HSE06 on r2SCAN geometries predicts that a Ga atom (bonded to 4 O; to 5 O without the defect; 3.79 Å from the defect) at an O vacancy holding one H (charge +1; as H on metal; the missing O was bonded to 2 Ga and 1 Zn; nearest metals Ga at 2.0 Å, Ga at 2.0 Å, Zn at 2.9 Å, Ga at 3.2 Å and Ga at 3.3 Å) in amorphous oxide with a metal composition of In:Ga:Zn = 1:3:2 (remark: such values missed their lab check; a learned potential made the glass) has a quadrupole coupling C_Q of ⁷¹Ga of 25.7 MHz. r2SCAN+rVV10 gives the reaction Hf(NMe2)4 → C8H23HfN4* + H* (by C-H scission; Hf(NMe2)4 = tetrakis(dimethylamido)hafnium) at a full inhibitor layer of hexafluoroacetylacetone (enol) (bound by Hhfac → C5HO2F6* + ½ H2; 2.5 per nm²), less one molecule per cell, on bare Ru(0001) (1.57 nm² cell) a reacting C-H distance at the transition state of 1.56 Å, a reacting H-Ru distance at the transition state of 2.55 Å and a reacting C-Ru distance at the transition state of 3.62 Å. r2SCAN+rVV10//rev-vdW-DF2 predicts that NH3* on Ir(111) at an EtCp precoverage of 1.2 nm⁻² (surface cell area 1.61 nm²) (remark: the same calculation in rev-vdW-DF2 missed its lab check on clean surfaces; the clean surface's cell may differ in width) has a change in adsorption energy from the clean surface (positive if weaker) of 0.28 eV. rev-vdW-DF2 gives CH3F* on Mo(111) a shortest bond from adsorbate F to surface Mo of 2.38 Å, a longest C-H bond length within the adsorbate of 1.10 Å and a C-F bond length within the adsorbate of 1.43 Å. DD-PBE0 on HSE06 geometries predicts that Ag on Zn's site in wurtzite ZnO (space group P63mc) (charge +1, spin 1, about Cs symmetry, nucleus: Ag with 4 O at 2.08 to 2.13 Å, part of the defect and with the most spin) (remark: transition-metal guests' couplings missed their lab check; the orbital term is left out, and may be large) has an axial ¹⁰⁷Ag hyperfine coupling b (A∥ = a + 2b) of -4.09 MHz. transition-state theory on r2SCAN+rVV10 gives the reaction O-[C3H9Si]* + HfCp(OMe)3 → O-Hf(C5H5)(OMe)2* + [C3H9Si]OMe (HfCp(OMe)3 = (cyclopentadienyl)trimethoxohafnium) at a full inhibitor layer of (dimethylamino)trimethylsilane (bound by SiMe3(NMe2) + H* → SiC3H9* + C2H7N; 2.8 per nm²) on amorphous SiO2 with 4.1 OH per nm² (1.45 nm² cell, gas at 10 Pa) (remark: not checked against measurements; one patch of a glass that a learned potential made; the slab has a lower form; with estimated vibrations) a log10 of the prefactor of the reaction from the adsorbed state in s⁻¹ (250 °C) of 7.3 and a log10 of the rate constant of the reaction from the adsorbed state in s⁻¹ (250 °C) of -7.3. r2SCAN+rVV10 on rescaled r2SCAN geometries gives an O(i) center in WC (space group P-6m2) (in 1 bar H2O + 1 bar H2, provided no compound precipitates) (remark: not checked against measurements) a log10 of the solubility in O atoms per host atom (100 °C) of -60.4, a log10 of the solubility in O atoms per host atom (400 °C) of -34.7 and a log10 of the solubility in O atoms per host atom (800 °C) of -22.7. RPBE//rev-vdW-DF2 gives PF3 adsorbed on Pt(111) (remark: the same calculation in rev-vdW-DF2 missed its lab check) an adsorption energy (negative if bound) of -1.08 eV and a formation energy (against HF(g), PH3(g) and H2(g)) of -2.09 eV.